{"formula": "La2Rh2Pd2BiSbAs2", "sg": "P21/m, monoclinic", "case": "2/2 SL", "xc": "DFT (PBEsol)", "density of states within about 0.4 eV of the Fermi level [states/eV per atom]": 0.438}
{"formula": "NbVTe4", "sg": "P-3m1, trigonal", "case": "1/1 SL", "xc": "DFT (LDA)", "density of states within about 0.4 eV of the Fermi level [states/eV per atom]": 0.771, "spin polarisation near the Fermi level [%]": 9.79, "largest spin moment on one atom [μB]": 0.613}
{"formula": "ordered Mg0.5Cd0.5Te", "sg": "P-6m2, hexagonal", "case": "4/4 SL", "xc": "SG4", "density of states within about 0.4 eV of the Fermi level [states/eV per atom]": 0.163}
{"formula": "MnCoNi2", "sg": "P4/mmm, tetragonal", "xc": "rSCAN", "density of states within about 0.4 eV of the Fermi level [states/eV per atom]": 0.734, "spin polarisation near the Fermi level [%]": -34.67, "largest spin moment on one atom [μB]": 3.421}
{"formula": "VSe2", "sg": "P-3m1, trigonal", "xc": "vdW-DF-cx", "remark": "not the ground state; doubtful", "density of states within about 0.4 eV of the Fermi level [states/eV per atom]": 0.683}
{"formula": "Hf3Pt2Ni", "sg": "P21/m", "xc": "DFT (r2SCAN)", "density of states within about 0.4 eV of the Fermi level [states/eV per atom]": 0.638}
{"formula": "TaNb", "sg": "R-3m", "xc": "DFT (PBEsol)", "density of states within about 0.4 eV of the Fermi level [states/eV per atom]": 0.917}
{"formula": "ordered PdPtSi0.5Ge0.5", "sg": "P3m1, trigonal", "case": "1/1 SL", "xc": "DFT (LDA)", "density of states within about 0.4 eV of the Fermi level [states/eV per atom]": 0.311}